Task: estimate the LAK on r2SCAN geometries result for an O atom (neighbours Ga at 1.87 Å (which has 4 O), Zn at 1.95 Å (4 O), Zn at 1.97 Å (3 O); 2.95 Å from the defect) at an O vacancy (charge +1; the missing O was bonded to 1 Ga and 2 Zn; nearest metals Zn at 1.5 Å, Zn at 1.8 Å, Ga at 2.9 Å, Zn at 3.0 Å and Zn at 3.5 Å) in amorphous Ga-Zn-O with Ga:Zn = 1:5 (remark: a learned potential made the glass; it may ionize in a larger cell; this form is never the stable one in HSE06).
Answer: s-orbital spin population in the atom's PAW sphere 0.017 electrons and atomic p spin population (PAW sphere) 0.056 electrons

Task: estimate the ωB97M-V/C-PCM//B3LYP-D4 result for the aqueous-phase reaction SiH₂(OH)-Si(GeH₃)₃ + OH⁻ (Si–Si cleavage, SiGe cluster model) (3 further explicit waters, etchant at 1 mol/L, associative path) (remark: this method missed its lab check; the change with temperature is unreliable).
Answer: decadic logarithm of the Eyring–Polanyi rate per bond in s⁻¹ at 80 °C with etchant at 1 mol dm⁻³ 5.8

Task: estimate the PBEsol on r2SCAN+rVV10 geometries result for a freestanding (0001)-oriented film of wurtzite ZnO (P63mc, 7 cation layers thick) (bare) (remark: not checked against measurements; unsure, as the film's gap is nearly or fully closed in r2SCAN+rVV10; includes the effect of the field from its faces' net charge).
Answer: surface excess energy per unit area relative to the parent crystal, averaged over both sides 1.729 J/m^2 and energy relative to bulk wurtzite (P63mc) 278.7 meV per cation

Task: estimate the RPBE//r2SCAN+rVV10 result for the etch step (*O)2(*SiF)SiF + F(g) → (*O)(*SiF)SiF2 + *O• (F• breaking the Si-O back bond, from the Si side; O inserted in two of its back bonds) on Si(100)-(2×1), with one F on each dimer atom (1.18 nm² cell) (remark: not checked against measurements; other bonds change too).
Answer: energy of the product relative to the separated reactants -4.16 eV